Hydrogen in an interstitial position in monoclinic AgBeAlTe3 [Cm, no. 8] was studied in r²SCAN+rVV10, against HSE06's band edges, where its donor depth below Ec equals 1.66 eV, its defect acceptor level above the valence band edge equals 0.26 eV, its distance of the deepest charge transition level from the closer band edge equals 0.26 eV and its H⁺ interstitial formation energy at the valence band edge equals 1.38 eV.

Within r²SCAN, the (010) facet of triclinic LiScHf4Zr15O39 [P1, no. 1] (remark: may be polar) is found to have a surface energy γ of 1.31 J/m^2.

CsInO2 [I-42d] was studied in r²SCAN, where its magnetic moment equals 0.00 μB per atom.

monoclinic Se8S [C2, no. 5] was studied in r²SCAN, where its shear modulus μ equals 7 GPa and its elastic modulus equals 18 GPa.

Within r²SCAN+rVV10, monoclinic Cs2SeS [P2_1/c, no. 14] is found to have a density of 3.97 g cm⁻³, an energy relative to competing phases of 39 meV atom⁻¹ and a cohesion energy of 2.96 eV/atom.

Within r²SCAN, Lu2(CN2)3 [C2/m] is found to have a bulk modulus B0 of 70 GPa.

trigonal RbSbO2 [P3_121, no. 152] was studied in r²SCAN, where its atomic volume equals 19.5 Å3/atom.

Within r²SCAN, CuTiVO6 [P21] is found to have a density of 4.76 g cm⁻³ and a cohesion energy of 5.53 eV/atom.

orthorhombic Ca7Sc2O10 [Cmcm, no. 63] was studied in r²SCAN, where its bulk modulus B0 equals 127 GPa.

Within HSE06, as a correction to r²SCAN+rVV10, the (10-12) facet of trigonal HgAs2O6 [P-31m, no. 162] is found to have a HSE06 ionisation potential (IP) of 8.47 eV.

The (110) surface of Ni5Zn8 [I-43m] was studied in r²SCAN, where its adsorption energy of intact H2O (r²SCAN) equals -0.45 eV.

Within r²SCAN, hexagonal YCuSn [P6_3mc, no. 186] is found to have a bulk modulus B0 of 84 GPa.